DFT results

Within DFT-r2SCAN, rhombohedral PdPt2Se6 (space group R-3) (remark: doubtful: it includes the strain energy of another functional's geometry) is found to have a ΔE_mix vs. P-3m1 PdSe2 and P-3m1 PtSe2 of 6.889 meV/atom.